DFT results

## amorphous InGaZnO4 of low density (5.24 g/cm³), O atom (neighbours Zn at 1.90 Å (which has 4 O), Zn at 2.02 Å (4 O), In at 2.21 Å (5 O), In at 2.56 Å (6 O)), defect-free, quenched sample 7, rearranged to a lower form, 1 eV broadening, energy scale calibrated to ZnO's measured peak
r²SCAN with half a core hole results
remark: such values missed their lab check; a learned potential made the glass
O K-edge onset energy (σ = 0.25 Mb): 531.32 eV
normalized first moment of the O K-edge XAS spectrum over 528–548 eV: 538.33 eV
photon energy of the 1st of 2 absorption maxima at the oxygen K edge: 533.6 eV
O K-edge XAS peak position (peak 2 of 2): 537.1 eV